Simulation summary

PBE predicts that CdCaAg₄La₂ [P4/mmm] has a volumetric mass density of 7.061 g/cm3, a ⟨dNN⟩ of 3.191 Å, a cell parameter a of 5.202 Å, a cell parameter along the c axis of 7.490 Å and an average Ca-site bond length (8 nearest neighbors) of 3.233 Å.